crystal, space group, theory, remark, result
RhSeI, P2_1/m, DFT-LDA, doubtful: it relaxed to a cell whose proportions differ from the given one's by over 8%, directionally averaged hole effective mass (harmonic mean) 0.837 m_0
ordered Li3AcAs1.5P0.5, Cm, r²SCAN, -, directionally averaged hole effective mass (harmonic mean) 0.396 m_0; VRH shear modulus G 39.52 GPa; E_VRH 94.51 GPa; mixing energy relative to Li3AcP2 and Li3AcAs2 in the P-3m1 structure 1.859 meV/atom; Poisson's ratio (Voigt–Reuss–Hill average) 0.196; longitudinal acoustic velocity (polycrystalline average) 4.503 km s⁻¹